DFT results

According to PBEsol, a neutral single vacancy (V_{Si}) in diamond cubic Si (32-atom cell, from the pure elements) has an E_f of 3.7 eV. Experiment gives Si (Fd-3m) a vacancy formation energy of 3.6 eV (error 0.5 eV). According to r2SCAN+D3(BJ), a neutral La-site vacancy (V_{La}) in fluorite-type LaH2 (Fm-3m, cubic) (48-atom cell, H-rich) (remark: doubtful: it includes the strain energy of another functional's geometry) has an E_f of 1.4 eV. At the PBEsol level, a neutral Ga-site vacancy (V_{Ga}) in LaGa2 (P6/mmm, hexagonal) (24-atom cell, Ga-rich) shows an E_f of 2.1 eV. At the PBEsol level, a neutral Zr-on-Ta antisite defect (Zr_{Ta}) in Zr2TaC3 (P-3m1, trigonal) (24-atom cell, from the pure elements) shows an E_f of -0.4 eV. According to vdW-DF-cx, a neutral As-on-Sn antisite defect (As_{Sn}) (next to 6 As) in Sn4As3P (Pm-3m, cubic) (32-atom cell, from the pure elements) (remark: doubtful: it includes the strain energy of another functional's geometry) has an E_f of 0.6 eV. According to PBEsol, a neutral Ba-site vacancy (V_{Ba}) in BaTiO3 (Pm, monoclinic) (30-atom cell, from the pure elements) has an E_f of 9.0 eV. At the LDA level, a neutral V-on-Sb antisite in SbVC2 (R3m) (28-atom cell, from the pure elements) (remark: doubtful: it includes the strain energy of another functional's geometry) shows an E_f of -1.0 eV. At the SevenNet-l3i5+D3(BJ) (machine-learned potential) level, a neutral P-site vacancy (V_{P}) (site 2 of 2) in Ga2PAs (R3m, rhombohedral) (32-atom cell, from the pure elements) shows an E_f of 2.9 eV. At the r2SCAN level, a neutral native Te interstitial (Te_{i}) in Bi2O2Te (I4/mmm, tetragonal) (25-atom cell, from the pure elements) shows an E_f of 3.8 eV. According to r2SCAN+rVV10, a neutral C vacancy in Si2CGe (P-4m2) (under -1% of biaxial strain in the (001) plane (on the ordered crystal's own axes), 32-atom cell, from the pure elements) (remark: doubtful: it includes the strain energy of another functional's geometry) has an E_f of 1.0 eV. At the PBE level, a neutral C vacancy in Mo3C2P (R32) (24-atom cell, from the pure elements) shows an E_f of 1.7 eV. At the optB88-vdW level, a neutral W-on-Mo antisite defect (W_{Mo}) (site 1 of 2) in TaWMo2Se8 (Pmm2, orthorhombic) (24-atom cell, from the pure elements) (remark: doubtful: it includes the strain energy of another functional's geometry) shows an E_f of 0.4 eV.